Relaxed structures from a DFT study of B on C's site next to P on Si's site in SiC (P63mc); 4H polytype

They can include metastable forms, forms that only their symmetry keeps from distorting, and reference structures, such as a clean host or a free molecule. Many lattices were held, and may come from another functional. Learned potentials proposed many of the starting structures, and made any amorphous part.

A supercell with the defect (1 B, 47 C, 1 P and 47 Si atoms), relaxed in r2SCAN:
96
Lattice="9.2337 5.3311 0 -9.2337 5.3311 0 0 5.3311 10.0772" pbc="T T T"
Si 1.539 2.654 0.014
Si 4.617 2.666 0.001
Si -9.223 5.337 0.012
Si -6.151 5.329 0.005
Si -3.068 5.337 0.012
Si -0.01 5.337 0.012
Si 3.073 5.329 0.005
Si 6.145 5.337 0.012
Si -1.539 8.002 0.003
Si 1.539 7.997 0.001
Si 4.616 7.986 0.014
B -1.539 2.665 1.836
C 1.567 2.663 1.894
C -6.153 5.329 1.892
C 3.075 5.329 1.892
C 6.138 5.306 1.893
C -3.09 5.357 1.893
C 0.013 5.357 1.893
C -4.618 7.996 1.888
C -1.539 7.999 1.89
C 1.539 7.996 1.888
C 4.588 7.994 1.894
C 0.017 10.638 1.893
Si 0.029 1.76 2.523
Si -4.614 4.44 2.521
Si 1.537 4.441 2.521
Si 4.609 4.432 2.52
Si -1.538 4.476 2.523
Si -6.144 7.105 2.521
Si -3.082 7.118 2.518
Si 0.005 7.119 2.518
Si 3.067 7.106 2.52
Si 6.127 7.09 2.523
Si -1.539 9.776 2.518
Si 1.547 9.763 2.52
C 1.538 4.44 4.417
C -1.538 4.453 4.426
C -6.152 7.106 4.416
C -3.078 7.11 4.413
C 0.002 7.111 4.413
C 3.076 7.106 4.416
C 6.147 7.102 4.426
C -4.619 9.771 4.416
C -1.538 9.777 4.413
C 1.543 9.771 4.416
C 4.62 9.771 4.417
C 0.011 12.433 4.426
Si -3.077 5.334 5.037
Si -0.001 5.334 5.037
Si 3.076 5.33 5.037
Si -7.693 7.994 5.04
Si -4.617 7.997 5.037
Si -1.539 8 5.025
Si 1.54 7.997 5.037
Si 4.616 7.994 5.04
Si 7.695 7.997 5.024
Si -3.081 10.663 5.037
Si 0.003 10.663 5.037
Si 3.081 10.661 5.037
C 0.001 5.334 6.928
C -4.617 7.996 6.928
C -1.54 7.997 6.914
C 1.538 7.996 6.928
C 4.614 7.998 6.931
C -6.157 10.663 6.927
C -3.078 10.66 6.928
C -0.001 10.66 6.928
C 3.077 10.663 6.927
C 6.153 10.665 6.928
C -1.54 13.328 6.922
C 1.54 13.329 6.931
Si -1.54 6.224 7.536
Si -3.076 8.884 7.537
Si -0.005 8.884 7.537
Si 1.539 6.221 7.558
Si -6.156 8.887 7.557
Si 3.075 8.887 7.557
Si 6.156 8.887 7.553
Si -4.618 11.551 7.555
Si -1.54 11.554 7.554
Si 1.537 11.551 7.555
Si 4.614 11.552 7.558
Si -0.003 14.218 7.553
C -1.54 6.269 9.444
C -3.038 8.862 9.444
C -0.043 8.862 9.445
C 6.159 8.897 9.449
C -0.004 14.228 9.449
C 1.542 6.22 9.455
C -6.145 8.886 9.451
C 3.066 8.885 9.452
C -4.611 11.544 9.451
C 1.531 11.544 9.451
C -1.54 11.556 9.452
C 4.612 11.551 9.455
P -1.539 7.997 10.065

A supercell with the defect (1 B, 47 C, 1 P and 47 Si atoms), relaxed in HSE06:
96
Lattice="9.2337 5.3311 0 -9.2337 5.3311 0 0 5.3311 10.0772" pbc="T T T"
Si 1.539 2.655 0.014
Si 4.617 2.666 0.001
Si -9.224 5.338 0.012
Si -6.151 5.33 0.005
Si -3.068 5.337 0.012
Si -0.011 5.337 0.012
Si 3.073 5.329 0.005
Si 6.146 5.338 0.012
Si -1.539 8.003 0.002
Si 1.539 7.998 0.001
Si 4.617 7.986 0.013
B -1.539 2.665 1.834
C 1.568 2.662 1.895
C -6.153 5.329 1.893
C 3.075 5.329 1.893
C 6.138 5.305 1.893
C -3.09 5.357 1.893
C 0.013 5.358 1.893
C -4.618 7.996 1.888
C -1.539 7.999 1.891
C 1.539 7.996 1.888
C 4.587 7.993 1.894
C 0.017 10.637 1.893
Si 0.03 1.759 2.523
Si -4.614 4.44 2.521
Si 1.537 4.44 2.521
Si 4.609 4.432 2.52
Si -1.538 4.477 2.523
Si -6.144 7.105 2.521
Si -3.082 7.119 2.518
Si 0.005 7.119 2.518
Si 3.067 7.105 2.52
Si 6.126 7.089 2.523
Si -1.539 9.776 2.518
Si 1.548 9.763 2.52
C 1.538 4.44 4.417
C -1.538 4.453 4.426
C -6.152 7.106 4.417
C -3.078 7.11 4.413
C 0.002 7.111 4.413
C 3.076 7.106 4.416
C 6.147 7.102 4.427
C -4.619 9.77 4.416
C -1.538 9.776 4.414
C 1.543 9.77 4.416
C 4.62 9.771 4.417
C 0.011 12.433 4.427
Si -3.077 5.333 5.037
Si -0.001 5.334 5.037
Si 3.076 5.33 5.037
Si -7.693 7.994 5.04
Si -4.617 7.996 5.037
Si -1.539 8 5.025
Si 1.54 7.996 5.037
Si 4.616 7.994 5.04
Si 7.695 7.997 5.023
Si -3.081 10.663 5.037
Si 0.003 10.663 5.037
Si 3.081 10.661 5.037
C 0.002 5.334 6.929
C -4.617 7.997 6.928
C -1.54 7.997 6.915
C 1.538 7.996 6.928
C 4.614 7.998 6.931
C -6.157 10.663 6.927
C -3.079 10.66 6.929
C -0.001 10.66 6.929
C 3.077 10.663 6.928
C 6.153 10.665 6.929
C -1.54 13.328 6.922
C 1.54 13.329 6.931
Si -1.54 6.224 7.536
Si -3.076 8.884 7.537
Si -0.004 8.884 7.537
Si 1.539 6.221 7.558
Si -6.156 8.888 7.557
Si 3.075 8.887 7.557
Si 6.156 8.887 7.553
Si -4.618 11.551 7.555
Si -1.54 11.554 7.554
Si 1.537 11.551 7.555
Si 4.614 11.552 7.558
Si -0.003 14.218 7.553
C -1.54 6.271 9.444
C -3.036 8.861 9.445
C -0.044 8.861 9.446
C 6.159 8.898 9.449
C -0.005 14.228 9.449
C 1.542 6.22 9.455
C -6.145 8.886 9.452
C 3.065 8.886 9.452
C -4.611 11.544 9.451
C 1.531 11.543 9.451
C -1.54 11.556 9.452
C 4.612 11.551 9.455
P -1.539 7.997 10.061

A supercell with the defect (1 B, 47 C, 1 P and 47 Si atoms), relaxed in PBEsol:
96
Lattice="9.2337 5.3311 0 -9.2337 5.3311 0 0 5.3311 10.0772" pbc="T T T"
Si 1.538 2.655 0.014
Si 4.617 2.666 0.001
Si -9.225 5.338 0.012
Si -6.151 5.33 0.005
Si -3.068 5.335 0.012
Si -0.01 5.335 0.012
Si 3.073 5.329 0.005
Si 6.147 5.338 0.012
Si -1.539 8.002 0.002
Si 1.539 7.997 0.001
Si 4.618 7.987 0.013
B -1.539 2.665 1.834
C 1.567 2.663 1.895
C -6.153 5.329 1.893
C 3.075 5.329 1.893
C 6.138 5.305 1.894
C -3.09 5.356 1.893
C 0.013 5.357 1.894
C -4.618 7.996 1.888
C -1.539 7.999 1.891
C 1.539 7.996 1.888
C 4.588 7.994 1.894
C 0.016 10.638 1.894
Si 0.029 1.759 2.523
Si -4.613 4.44 2.521
Si 1.537 4.44 2.521
Si 4.608 4.432 2.52
Si -1.538 4.476 2.523
Si -6.143 7.105 2.521
Si -3.082 7.119 2.518
Si 0.005 7.12 2.518
Si 3.067 7.105 2.521
Si 6.127 7.089 2.523
Si -1.539 9.776 2.519
Si 1.548 9.763 2.521
C 1.538 4.44 4.417
C -1.538 4.453 4.426
C -6.152 7.106 4.416
C -3.078 7.11 4.413
C 0.002 7.111 4.413
C 3.076 7.106 4.416
C 6.147 7.102 4.426
C -4.619 9.771 4.416
C -1.538 9.777 4.413
C 1.543 9.771 4.416
C 4.62 9.771 4.417
C 0.011 12.433 4.426
Si -3.077 5.334 5.037
Si 0 5.334 5.037
Si 3.076 5.33 5.037
Si -7.693 7.995 5.04
Si -4.617 7.997 5.037
Si -1.539 8 5.025
Si 1.54 7.997 5.037
Si 4.616 7.995 5.04
Si 7.695 7.997 5.023
Si -3.08 10.663 5.037
Si 0.003 10.663 5.037
Si 3.081 10.662 5.037
C 0.002 5.333 6.929
C -4.618 7.996 6.928
C -1.54 7.997 6.915
C 1.538 7.996 6.928
C 4.614 7.998 6.931
C -6.157 10.663 6.927
C -3.079 10.66 6.928
C -0.001 10.66 6.928
C 3.077 10.663 6.927
C 6.153 10.665 6.928
C -1.54 13.328 6.921
C 1.54 13.329 6.931
Si -1.54 6.224 7.536
Si -3.076 8.885 7.538
Si -0.004 8.884 7.538
Si 1.539 6.221 7.558
Si -6.156 8.888 7.557
Si 3.075 8.888 7.557
Si 6.156 8.887 7.553
Si -4.618 11.551 7.555
Si -1.54 11.554 7.554
Si 1.537 11.551 7.555
Si 4.614 11.552 7.558
Si -0.003 14.218 7.552
C -1.54 6.271 9.445
C -3.035 8.861 9.445
C -0.045 8.86 9.446
C 6.159 8.898 9.449
C -0.005 14.228 9.449
C 1.542 6.22 9.454
C -6.145 8.886 9.451
C 3.065 8.885 9.451
C -4.611 11.543 9.451
C 1.53 11.543 9.451
C -1.54 11.555 9.452
C 4.612 11.551 9.455
P -1.539 7.996 10.063

A supercell with the defect (1 B, 47 C, 1 P and 47 Si atoms), relaxed in RPBE:
96
Lattice="9.2337 5.3311 0 -9.2337 5.3311 0 0 5.3311 10.0772" pbc="T T T"
Si 1.539 2.655 0.014
Si 4.617 2.666 0
Si -9.224 5.337 0.012
Si -6.151 5.33 0.005
Si -3.068 5.336 0.012
Si -0.01 5.336 0.012
Si 3.073 5.329 0.005
Si 6.147 5.337 0.012
Si -1.539 8.002 0.002
Si 1.539 7.998 0
Si 4.617 7.987 0.013
B -1.539 2.665 1.838
C 1.567 2.663 1.895
C -6.153 5.329 1.893
C 3.075 5.329 1.893
C 6.138 5.306 1.894
C -3.09 5.356 1.893
C 0.013 5.357 1.894
C -4.618 7.996 1.888
C -1.539 7.999 1.891
C 1.539 7.996 1.888
C 4.588 7.994 1.894
C 0.016 10.638 1.894
Si 0.028 1.76 2.524
Si -4.613 4.44 2.521
Si 1.537 4.44 2.522
Si 4.609 4.432 2.521
Si -1.538 4.475 2.524
Si -6.144 7.105 2.521
Si -3.082 7.119 2.518
Si 0.005 7.119 2.519
Si 3.067 7.105 2.521
Si 6.128 7.09 2.524
Si -1.539 9.776 2.519
Si 1.548 9.763 2.521
C 1.538 4.44 4.416
C -1.538 4.453 4.426
C -6.152 7.106 4.416
C -3.078 7.11 4.413
C 0.002 7.111 4.413
C 3.076 7.106 4.416
C 6.147 7.102 4.426
C -4.619 9.771 4.416
C -1.538 9.777 4.413
C 1.543 9.771 4.416
C 4.62 9.771 4.416
C 0.01 12.433 4.426
Si -3.077 5.334 5.037
Si 0 5.334 5.037
Si 3.076 5.33 5.037
Si -7.693 7.995 5.04
Si -4.617 7.997 5.037
Si -1.539 8 5.025
Si 1.54 7.997 5.037
Si 4.616 7.994 5.04
Si 7.695 7.997 5.023
Si -3.081 10.663 5.037
Si 0.003 10.663 5.037
Si 3.081 10.661 5.037
C 0.002 5.333 6.929
C -4.618 7.996 6.928
C -1.54 7.997 6.915
C 1.538 7.996 6.928
C 4.614 7.998 6.931
C -6.157 10.663 6.927
C -3.079 10.66 6.928
C -0.001 10.66 6.929
C 3.077 10.663 6.928
C 6.153 10.664 6.928
C -1.54 13.328 6.921
C 1.54 13.329 6.931
Si -1.54 6.223 7.536
Si -3.076 8.885 7.537
Si -0.004 8.884 7.537
Si 1.539 6.221 7.558
Si -6.156 8.888 7.557
Si 3.075 8.887 7.557
Si 6.156 8.887 7.553
Si -4.618 11.551 7.555
Si -1.54 11.554 7.554
Si 1.537 11.551 7.555
Si 4.614 11.552 7.558
Si -0.003 14.218 7.553
C -1.54 6.268 9.444
C -3.038 8.863 9.444
C -0.042 8.862 9.445
C 6.159 8.897 9.449
C -0.005 14.228 9.449
C 1.542 6.22 9.454
C -6.145 8.886 9.451
C 3.066 8.886 9.451
C -4.611 11.544 9.45
C 1.531 11.544 9.45
C -1.54 11.555 9.452
C 4.612 11.551 9.454
P -1.539 7.997 10.065
